Formula, Space group, System, Functional, Remark, Result
Ir₂CoPt, No. 99, 90-degree spiral spin configuration, rVV10, doubtful, energy relative to the state initialized with parallel spins 65.41 meV per Co atom
HfVTi3S10, P3m1, -, r2SCAN+D3(BJ), -, spin polarisation near the Fermi level 54.64 %; maximum local spin moment 1.261 μB
Ca₂LaInSi, No. 107, (001)-plane biaxial strain: -0.5%, PBEsol, -, average volume per atom 28.2 Å^3/atom
Cu₃Sn, No. 194, [0001]–[11-20] shear strain: +3%, PET-OMat-S (machine-learned potential), -, strain energy 2.049 meV/atom; shearing stress (τ) 1.549 GPa
Rb₂PbCl₄, No. 12, -, RS-DDH, -, calculated E_gap 5.52 eV
Pd₆BBi₂, No. 225, -, TM, -, average volume per atom 16.2 Å^3/atom
MgTlAlTe₄, No. 82, in the unit cell of MgInAlTe₄, r2SCAN, -, calculated E_gap 0.75 eV
Mn₂FePt₂CoAl₂, No. 115, -, PET-OMat-S (machine-learned potential), -, lowest Γ-point phonon frequency excluding acoustic modes (imaginary reported as negative) 88.40 cm-1
AuCuO₂, No. 166, -, r2SCAN, -, heat of formation -0.05 eV per atom
tetragonal yttrium niobate, No. 88, (001)-plane biaxial strain: +2%, r2SCAN, doubtful, mh* (harmonic average over directions) 1.868 m_e
Cu₅Sn, No. 12, -, r2SCAN, -, heat of formation 0.05 eV per atom
Fe₂CuPdTe₈, No. 12, -, MACE-MPA-0 (machine-learned potential), without LO-TO splitting, ω_max(Γ) 190 cm-1
IrBiSe, P213, -1.6% uniaxial strain along [111], DD-r2SCANH, -, calculated E_gap 0.94 eV
CaMnF₆, No. 148, -, PET-OMat-S+D3(BJ) (machine-learned potential), -, bulk elastic modulus 19 GPa
ordered Mg₀.₆Hg₀.₂Zn₀.₂Se, No. 160, -, HSE06, -, heat of formation -1.07 eV per atom
Ag₃AuIn₅Sn₃, No. 8, -, r2SCAN, -, average volume per atom 24.4 Å^3/atom